Calculated properties

Calculations on potassium vanadium trifluoride (KVF$_3$) (Pm$\bar{3}$m) (at the lattice parameters of KMgF$_3$) with PBEsol+U yield a largest local spin magnetic moment μ$_{spin}$ of 2.668 Bohr magnetons.
Calculations on TiRh3 (Pm-3m) with r2SCAN yield a minimum optical phonon frequency ω$_{min}$ at the Γ point (imaginary modes negative) of 169.1 1/cm.
Calculations on ZrNi$_2$Al intermetallic (Fm$\bar{3}$m) (at the lattice parameters of ZrNi$_2$Ga) with PBEsol yield a magnetization M of 0.00 μB per atom.
With r2SCAN, we obtain for rock-salt LiCl (Fm-3m) a lattice parameter a of 5.091 Å, a crystallographic density D$_x$ of 2.134 g/cm^3, an average nearest-neighbor distance of 2.546 Å, a smallest first-neighbour distance of chlorine of 2.546 Å and a longest center-to-vertex distance in the Cl coordination polyhedron of 2.546 Å. Measurements on it find a = 5.14 Å (rock-salt, 323 K, salt in PDMS foam, dry N2, partly dehydrated, in situ XRD) and a density of 2.068 g/cm³ (rock salt, 295 K, X-ray density).
With r2SCAN, we obtain for B2 cobalt aluminide (Pm$\bar{3}$m) an EPC constant λ of 0.056 and a mean free path of electrons at 300 K of 86.03 nm.
With PET-OMAD-S (machine-learned potential), we obtain for tetragonal zinc fluoride a minimum optical phonon frequency ω$_{min}$ at the Γ point (imaginary modes negative) of -40.53 1/cm.
With PBEsol, we obtain for SnCN$_2$ (R$\bar{3}$m) a calculated bandgap of 0.37 eV.
With LDA, we obtain for Al$_2$PAs (P$\bar{4}$m2) (+1.5% biaxial strain parallel to (001)) a strain-induced change in total energy of 3.581 meV/atom and an average in-plane stress (σ$_{xx}$ + σ$_{yy}$)/2 (tensile > 0) of 1.782 GPa.
With PBEsol, we obtain for the copper silver aluminum sulfide CuAgAl$_2$S$_4$ (I$\bar{4}$) a V/N of 19.3 Å^3/atom.
With WC, we obtain for Mg2Si (Fm-3m) (+3% uniaxial strain along [001]) a strain-induced change in total energy of 6.738 meV/atom and an axial stress under uniaxial loading (tensile positive) of 3.317 GPa.
Calculations on germanium dioxide (GeO$_2$) (Cc) with PBE yield a calculated E$_g$ (direct) of 3.645 eV. Measurements on GeO2 (rutile, P42/mnm) find a band gap of 4.68 eV.
With PBEsol, we obtain for the magnesium zinc oxide MgZn$_2$O$_3$ (I$\bar{4}$m2) a lattice parameter a of 3.239 Å, a c-axis lattice parameter of 13.51 Å, a crystallographic density D$_x$ of 4.759 g/cm^3, an average nearest-neighbor distance of 1.970 Å, a smallest first-neighbour distance of oxygen of 1.966 Å and a longest center-to-vertex distance in the O coordination polyhedron of 1.977 Å.